Simulation summary

Crystal	Space group	Functional	Mean electron mass [electron masses]
Ca2PbBr6	#12	rVV10	0.77